{"compound": "In3AlAs4", "space_group": "P-43m", "system": "Pt on In's site, an ordered alloy", "method": "r2SCAN+rVV10", "remark": "this charge state isn't settled", "distance from the Pt atom to its nearest neighbour, As (charge +1) [Å]": 2.43, "displacement of the Pt atom from the lattice site (charge +1) [Å]": 0.09, "distance from the Pt atom to its nearest neighbour, As (charge -1) [Å]": 2.45, "displacement of the Pt atom from the lattice site (charge -1) [Å]": 0.00}